Ta-substituted (112)[1-10] STGB (Mo site) of C11b MoSi2, 4.89 solute atoms per nm²; PBEsol + Landauer transport (remark: the same calculation in r2SCAN missed its lab check on pure metals' clean boundaries; may not be converged; sensitive to the cell, as the crystal has few channels); increase in resistance-area product over the clean boundary 29.2 fΩ m²; RA product 42.9 fΩ m²; mean electron reflection probability 86.1 %; conductance per area from the Landauer formula 0.02006 ×10¹⁵ S/m²
Ru(0001), with a quarter layer of O in hcp hollows (2×2), Si atom (bonded to N and 3 C) of intact adsorbed trimethyl(pyrrolidino)silane, coverage 0.99 per nm²; r2SCAN ΔSCF on r2SCAN+rVV10 geometries (remark: its lab check passed, but had no case like this; the hole is probably overscreened in this small cell); BE(Si 2p3/2) relative to the Fermi edge with single-line experimental calibration 100.52 eV
hydrogen-terminated silicon (100) (2×1, one hydrogen per dimer atom) compared to amorphous SiO2 with 4.1 OH groups per square nanometer, initial uptake of PH3 with no inhibitor, precursor at 10 Pa; transition-state theory on rev-vdW-DF2//r2SCAN+rVV10 (no better than guessing on published processes) (remark: this method missed its lab check on sticking probabilities; first steps on ideal surfaces, not a film's selectivity; one patch of a glass that a learned potential made; the limits are for a further step that takes 1 s or no time; the slab has a lower form; this approach missed its lab check on selectivity); log10(uptake rate on H-terminated Si / uptake rate on SiO2) at 400 °C (lower bound) 3.3; log10(uptake rate on H-terminated Si / uptake rate on SiO2) at 500 °C (lower bound) 1.4; log10(uptake rate on H-terminated Si / uptake rate on SiO2) at 600 °C (lower bound) 0.1; upper limit of the log10 uptake rate ratio, H-terminated Si vs. SiO2, at 400 °C 7.5; upper limit of the log10 uptake rate ratio, H-terminated Si vs. SiO2, at 500 °C 7.4; upper limit of the log10 uptake rate ratio, H-terminated Si vs. SiO2, at 600 °C 6.7
gas-phase unimolecular decomposition of the BBr2(SH) cation to BBr(SH) + Br⁺; ωB97M-V//ωB97X-D3(BJ) (remark: not checked against measurements); reaction energy for dissociation at 0 K 5.88 eV
regular zinc-oxygen bond near the interface of amorphous Al2O3 on amorphous InGa3Zn2O8, 0.5 Å into the amorphous InGa3Zn2O8 from interface 2, total charge 0, reaction: among the atoms of Zn-O + H2O, a step that breaks O-Al, Al-O and O-H and forms In-O, O-Al and O-H; HISS + transition-state theory with a kT/h prefactor (remark: one path at one site in one model; a more direct path may be much lower; not checked against measurements); log10 of the forward rate constant (s⁻¹) from the ZPE-corrected barrier at 125 °C 7.3; log10 of the forward rate constant (s⁻¹) from the ZPE-corrected barrier at 400 °C 9.8; decadic logarithm of the ZPVE-corrected rate constant of the reverse reaction in s⁻¹ at 125 °C 10.9; decadic logarithm of the ZPVE-corrected rate constant of the reverse reaction in s⁻¹ at 400 °C 12.0
amorphous mixed oxide of indium, gallium and zinc in the atomic proportions 3:2:1, H atom (neighbours In at 1.78 Å (which has 4 O), Zn at 2.03 Å (4 O); nearest O at 2.55 and 2.82 Å) at an O vacancy holding two H (charge 0; as two H on metals; the missing O was bonded to 2 In and 1 Zn; nearest metals In at 2.0 Å, Zn at 2.3 Å, In at 2.4 Å, Ga at 2.8 Å and Ga at 3.4 Å); HSE06 on r2SCAN geometries (remark: such values missed their lab check, which had only other elements; a learned potential made the glass); ²H quadrupole coupling constant C_Q 0.062 MHz; quadrupolar asymmetry 0.16
the gas-phase reaction Hf(NEtMe)4 + H2S → Hf(NEtMe)3(SH) + HNEtMe; PBE0-D3(BJ); magnitude of the imaginary vibrational frequency at the first-order saddle point 347 1/cm; RTS(S-H) for bond breaking 1.488 Å; RTS(Hf-N) for bond breaking 2.131 Å; TS N-H bond distance (bond being made) 1.570 Å; TS Hf-S bond distance (bond being made) 3.124 Å
Nb adatom on free-standing 1H-MoS2 monolayer with a MoS_3 vacancy cut from the upper face, one Mo removed with three of its S neighbours; rev-vdW-DF2 on r2SCAN+rVV10 geometries (remark: the same calculation in r2SCAN+rVV10 missed its lab check); binding energy at the global-minimum site with respect to the free atom, positive if bound 9.07 eV; transition-state energy relative to the isolated atom, for passage through the sheet -7.20 eV; most favourable site energy, adatom on the perfect sheet taken as zero -6.10 eV; transition-state energy of through-layer migration, adatom on the pristine layer as reference -4.23 eV
5-layer stack of WS2 in AbA BcB CbC BcB CaC stacking, sites lettered from the bottom, anions in capitals; rev-vdW-DF2 (remark: not checked against measurements); valence band maximum with respect to the top-surface vacuum level -5.428 eV; CBM vs. vacuum (top surface) -4.363 eV
Ge-Si bond oxidation in an aqueous medium with HO2⁻ as the oxidant (SiGe represented by a Ge(OH)3-SiH3 cluster), 3 further explicit waters, etchant at 1 mol/L, multistep oxidation; PBE0-D3(BJ)/SMD//B3LYP-D4 (remark: this method missed its lab check; the change with temperature is unreliable; ωB97M-V's barriers for Ge and SiGe are far above those from measured etch rates); log10 of the pseudo-first-order Eyring rate constant per bond in s⁻¹ at 80 °C and 1 mol/L etchant 2.9
clean (110) surface of tungsten, reaction HfCp(NMe2)3 → C11H22HfN3* + H* (by C-H scission; HfCp(NMe2)3 = (cyclopentadienyl)tris(dimethylamido)hafnium) at a full inhibitor layer of 2,2,6,6-tetramethyl-3,5-heptanedione (enol) (bound by Hthd → C11H19O2* + ½ H2; 1.3 per nm²), 1.48 nm² cell, gas at 10 Pa; transition-state theory on optB88-vdW//r2SCAN+rVV10 (remark: not checked against measurements; a product has no bond to the surface, and might desorb; with estimated vibrations); log10 of the reverse rate constant in s⁻¹ at 250 °C 9.6
bare C54-TiSi2(001), tricarbonyl(trimethylenemethane)ruthenium adsorbed on a full inhibitor layer of trimethoxy(propyl)silane (bound by Si(nPr)(OMe)3 → SiC5H13O2* + CH3O*; 1.3 per nm²), less one molecule per cell,, 1.57 nm² cell, gas at 10 Pa; transition-state theory on rev-vdW-DF2//r2SCAN+rVV10 (remark: not checked against measurements; the slab has a lower form; with estimated vibrations); log10 of the equilibrium site occupancy (fraction of sites) by the intact molecule at 250 °C, neglecting reactions 0.0
one Ag atom replacing one Si atom 1.9 Å under the Si-terminated (10-12) face of TaSi2; rev-vdW-DF2; vertical position of Ag above the clean surface's outermost atoms -1.91 Å; off-centre displacement of the silver atom 0.09 Å; shortest d(Ag–Si) 2.59 Å; shortest d(Ag–Ta) 2.70 Å; net Bader charge of Ag -0.60 e; maximum displacement of the host atoms 0.21 Å
vacant O site near the interface of SiO2 on 4H-SiC (0001) and (000-1), 0.9 Å into the amorphous SiO2 from interface 1, the Si face, (0001), of 4H-SiC against SiO2, at a site bonded to 2 Si, Fermi level at the VBM of 4H-SiC, against O2 molecules; HISS (remark: one site in one model; not checked against measurements); formation energy (q = +2) 4.63 eV; formation energy (q = +1) 5.92 eV; formation energy (q = 0) 5.97 eV
gas-phase dissociative ionization e⁻ + SiCl2(OMe) → SiCl(OMe) + Cl⁺ + 2 e⁻; PBE0-D3(BJ)//ωB97X-D3(BJ) (remark: not checked against measurements); thermochemical onset at 0 K 15.82 eV
Rh self-diffusion along the Σ5 (001) twist grain boundary in fcc Rh; r²SCAN (remark: this method missed its lab check; may depend on the cell's width); minimum activation energy over directions, referenced to bulk diffusion -2.05 eV